According to r2SCAN+rVV10, a surface Cu atom (bonded to 8 Cu, and to C and Co of the adsorbate; level with the adsorbate-free surface's top heavy atom) beside the adsorbed product of the step CoCp(CO)2 → Co(C5H5)(CO)* + CO* on clean Cu(100) surface (adsorbed at an areal density of 0.99/nm²) (remark: the product may have lower forms) has a shortest Cu–Cu bond of 2.46 Å, a d_max(Cu–Cu) of 2.61 Å, a Cu–C bond length to the adsorbate of 2.04 Å and a Cu–Co bond length to the adsorbate of 2.48 Å.